DFT results

## CuInSnTe3Se (P1)
HSE06 results
ΔH_mix relative to CuInSnTe4 (I-4) and CuInSnSe4 (I-4): 6.425 meV/atom